formula  system  method  remark  result
amorphous SiO2 of low density  one Cl2 molecule, at one cell's bottleneck, in a ring of 9 Si and 9 O atoms, centred 2.3 Å from the nearest atom of the undisturbed glass, closest contact Cl to O 2.68 Å, at the transition state  r²SCAN+rVV10  the glass is a bond-switching model  highest harmonic frequency from the guest-only partial Hessian 560 cm-1; 2nd highest harmonic normal-mode frequency of the gas species with the glass network fixed 240 cm-1; 3rd highest harmonic vibrational wavenumber of the guest in the rigid glass 120 cm-1; guest harm. vib. freq. (4th highest, glass fixed) 90 cm-1; guest harm. vib. freq. (5th highest, glass fixed) 90 cm-1
amorphous Si-O-C network in which 9% of the atoms are C and none are H (model stoichiometry Si42C10O64)  one CO molecule, at the TS, bottleneck of one cell, ring = 9 Si + 9 O, d(bottleneck center–nearest atom) = 2.43 Å in the unperturbed host, guest–host d_min = 2.55 Å for C···O  r²SCAN+rVV10  the glass is a bond-switching model; for the intact gas, which may also react with the glass  highest harmonic frequency from the guest-only partial Hessian 2160 cm-1; 2nd highest harmonic normal-mode frequency of the gas species with the glass network fixed 240 cm-1; 3rd highest harmonic vibrational wavenumber of the guest in the rigid glass 210 cm-1; guest harm. vib. freq. (4th highest, glass fixed) 170 cm-1; guest harm. vib. freq. (5th highest, glass fixed) 140 cm-1
porous organosilica glass (SiCOH) with Me/Si = 2/3 (simulation cell: Si27C18O45H54)  one triplet O2 molecule, static structure, most stable location in one simulation box, center-to-nearest-atom distance in undisturbed glass: 2.89 Å, shortest contact: O···H 2.77 Å  r²SCAN+rVV10  the glass is a bond-switching model; the search can miss sites where the gas takes an electron or reacts  highest harmonic frequency from the guest-only partial Hessian 1630 cm-1; 2nd highest harmonic normal-mode frequency of the gas species with the glass network fixed 70 cm-1; 3rd highest harmonic vibrational wavenumber of the guest in the rigid glass 70 cm-1; guest harm. vib. freq. (4th highest, glass fixed) 50 cm-1; guest harm. vib. freq. (5th highest, glass fixed) 40 cm-1
hydrogenated amorphous carbon (a-C:H) with 36% H (modelled as C96H54)  one NH3 molecule, at one cell's bottleneck, in a ring of 26 C atoms, centred 1.48 Å from the nearest atom of the undisturbed glass, closest contact N to H 1.78 Å, at the transition state  r²SCAN+rVV10  the glass is a bond-switching model; for the intact gas, which may also react with the glass  highest harmonic frequency from the guest-only partial Hessian 3630 cm-1; 2nd highest harmonic normal-mode frequency of the gas species with the glass network fixed 3610 cm-1; 3rd highest harmonic vibrational wavenumber of the guest in the rigid glass 3490 cm-1; guest harm. vib. freq. (4th highest, glass fixed) 1680 cm-1; guest harm. vib. freq. (5th highest, glass fixed) 1670 cm-1; guest harm. vib. freq. (6th highest, glass fixed) 1180 cm-1